Simulation summary

rock-salt CsCl [Fm-3m], S substituting for Cl, 1 in 16 | revPBE+D3(BJ) (remark: doubtful: it includes the strain energy of another functional's geometry) | substitution energy E_sub: 3.46 eV
PtTe [P63/mmc] | PBE (remark: doubtful: it includes the strain energy of another functional's geometry) | heat of formation: -0.19 eV per atom
(001) GeO4Si surface [P2_1, No. 4], slab thickness = 14.1 Å | PET-MAD-S 1.6 (machine-learned potential) | specific surface energy: 1.70 J/m2
(11-20) AlAsInP surface [R3m, No. 160], slab thickness = 4.1 Å | HSE06@PBE | EA: 3.36 eV
Co2MnNi2W3 [Fmm2, No. 42] | PBEsol | density of states N(E) averaged over approximately EF ± 0.4 eV: 0.933 states/eV per atom
MoTaW [I4mm, No. 107], neutral Mo_Ta, supercell size: 27 atoms | LDA | density of states N(E) averaged over approximately EF ± 0.4 eV: 0.432 states/eV per atom
Al3InSb4 [P-43m] | PBE+D3 | volume: 31.3 Å3/atom
GeSi3 [R3m], (11-20) surface, 5.8 Å film, hydrogen-capped | PBE | ionization potential: 4.78 eV
Cd2MgO4Zn [P3m1, No. 156], Cu_Cd (site 1 of 2), site fraction 1/8 | PBE | a: 3.414 Å | length of lattice vector c: 11.30 Å | average nearest-neighbor distance at the 4-coordinate dopant site: 2.005 Å | change in cell volume per atom: -2.259 %
Sc2O3 [P-3m1], (0001) surface, 11.1 Å film | HSE06 | ionization potential: 7.98 eV
(110) CdO2Zn surface [P4/mmm, No. 123], slab thickness = 4.6 Å | r²SCAN | specific surface energy: 0.65 J/m2
SnGe3Si2N8 [R3m], neutral Ge vacancy, 28-atom cell, from the pure elements | LDA (remark: doubtful: it includes the strain energy of another functional's geometry) | defect formation enthalpy ΔHf: 7.80 eV
K2AlInTe4 [I-42m] | PBE+D3(BJ) | volume: 32.4 Å3/atom
BaTe6Zr [Amm2, No. 38] | PBE+D3(BJ) | a: 4.310 Å | b lattice parameter: 4.330 Å | length of lattice vector c: 26.09 Å | density: 6.779 g/cm3 | mean distance to the closest neighbouring atom: 3.088 Å | avg. interlayer spacing: 13.05 Å
HgS2Se2Zn3 [Cm, No. 8] | PBE (remark: doubtful) | average high-frequency dielectric constant: 8.087 | polarization-averaged long-wavelength refractive index: 2.844
Ta, (001) film, about 10 Å thick, with Au for the outermost Ta | PBE | mean distance to the closest neighbouring atom: 2.843 Å | thickness between the outermost atoms: 8.076 Å | dNN between a substituted site and the rest of the film: 2.835 Å